Simulation summary

We ran r²SCAN+SOC on the Mg<sub>3</sub>S<sub>2</sub>Se (1 0 0) surface (Immm, #71) (5.6 Å slab) and found that its ionization energy is 4.83 eV.
We ran PBEsol on the CdZn<sub>3</sub>Se<sub>2</sub>Te<sub>2</sub> (11-20) surface (P3m1, #156) (6.3 Å slab) and found that its ionization energy is 5.60 eV.
We ran r²SCAN+D3(BJ) on the (100) surface of Hg3Zn2Te5 (Imm2) (8.9 Å film) and found that its ionization energy is 5.21 eV.
We ran N12-SX on the FrTl<sub>2</sub>Cl<sub>3</sub> (1 0 0) surface (I4/mmm, #139) (7.0 Å slab) and found that its ionization energy is 5.88 eV.
We ran WC on the Sn<sub>3</sub>GeSe<sub>4</sub> (1 1 0) surface (P2/c, #13) (10.5 Å slab) and found that its ionization energy is 4.14 eV.
When the PbZrO<sub>3</sub> (1 1 0) surface (P2<sub>1</sub>/c, #14) (8.7 Å slab) is calculated with r²SCAN+rVV10, the ionization energy is 5.11 eV.
When the MgPb<sub>2</sub>SSe<sub>2</sub> (11-20) surface (P3m1, #156) (4.1 Å slab) is calculated with r²SCAN, the ionization energy is 5.41 eV.
When the KTlO<sub>2</sub> (11-20) surface (R-3m, #166) (3.4 Å slab) is calculated with PBEsol, the ionization energy is 4.57 eV.
We ran HSE06 on the Ba<sub>2</sub>GeO<sub>2</sub>S<sub>2</sub> (0 1 0) surface (P2<sub>1</sub>/m, #11) (6.1 Å slab) and found that its ionization energy is 6.09 eV.
When the K<sub>2</sub>AuCoO<sub>4</sub> (0 1 0) surface (Amm2, #38) (11.1 Å slab) is calculated with HSE06, the ionization energy is 4.87 eV.
When the Tl<sub>2</sub>ZnF<sub>4</sub> (0 0 1) surface (I4/mmm, #139) (6.9 Å slab) is calculated with HLE16, the ionization energy is 7.46 eV.
We ran LDA on the NaO (0 1 0) surface (Immm, #71) (19.4 Å slab) and found that its ionization energy is 4.01 eV.
When a nanosheet of AlPSiS (P3m1, #156) (2 layers thick) is calculated with rVV10 (remark: doubtful), the ionization energy is 6.25 eV.
We ran r²SCAN on the Mg<sub>4</sub>SeTe<sub>3</sub> (11-20) surface (R3m, #160) (8.9 Å slab) and found that its ionization energy is 6.15 eV.
We ran r²SCAN on the Cd<sub>3</sub>ZnS<sub>3</sub>Te (11-20) surface (P3m1, #156) (8.3 Å slab) and found that its ionization energy is 5.83 eV.
When a nanosheet of InClBr<sub>2</sub> (C2, #5) (3 layers thick) is calculated with r²SCAN+D3(BJ), the ionization energy is 7.69 eV.